Simulation summary

ordered MoSe0.5S1.5, 2D form
functional: DFT (PBEsol)
remark: doubtful
ionization potential: 5.51 eV

germanium(II) sulfide, 2D form, using the GeSe cell parameters
functional: HSE06 hybrid DFT
ionization potential: 5.42 eV

germanium(II) selenide, 2D form
functional: DFT (PBEsol)
ionization potential: 4.31 eV

ordered WSe0.5Te1.5, 2D form
functional: PW91
remark: doubtful
ionization potential: 4.90 eV

diantimony tritelluride, 2D form, uniaxial strain ε_xx = -0.8%, x ∥ shortest lattice vector
functional: DFT-LDA
ionization potential: 5.08 eV

PtPdSe2S2, 2D form, biaxial strain ε_∥ = +1.6%
functional: AM05
ionization potential: 5.14 eV

SbAsSe2Te, 2D form
functional: r2SCAN meta-GGA
remark: doubtful
ionization potential: 5.57 eV

ordered Cd0.25Mg0.75O, 2D form
functional: HSE06@PBE
remark: doubtful
ionization potential: 5.99 eV

PbTiCl3I3, sheet, -0.8% biaxial strain in its plane
functional: DFT (PBEsol)
ionization potential: 6.34 eV

ordered Zr0.5Ti0.5SnS4, 2D form
functional: DFT (PBEsol)
ionization potential: 6.58 eV

ordered W0.5Mo0.5O3, 2D form, biaxial strain ε_∥ = +2%
functional: rVV10
remark: doubtful
ionization potential: 9.00 eV

gallium monotelluride, 2D form
functional: HSE06@PBE
ionization potential: 5.67 eV

GeSb2Se4, 2D form
functional: rev-vdW-DF2
remark: doubtful
ionization potential: 5.04 eV

MgP2SnS6, 2D form, biaxial strain ε_∥ = -1.6%
functional: DFT (PBEsol)
ionization potential: 5.53 eV

tungsten(IV) sulfide, 2D form, uniaxial strain ε_xx = +1%, x ∥ shortest lattice vector
functional: optB88-vdW
ionization potential: 6.00 eV

hafnium nitride iodide, 2D form, biaxial strain ε_∥ = -1%
functional: optB88-vdW
ionization potential: 5.15 eV